HSE06 run on CoNi3GeSi3 [R3], +3% (0001) biaxial strain finished: calculated electronic band gap = 0.00 eV
HSE06+D3(BJ) run on C10H8Br2Cl2N2Pt [P-1], at a pressure of 1 GPa finished: calculated electronic band gap = 3.20 eV